[r2SCAN] Ba₂Pt₃Zn₆ [P6̄2m]: B_0 = 59 GPa
[r2SCAN] V₆GaAl₅ [Immm]: B_0 = 113 GPa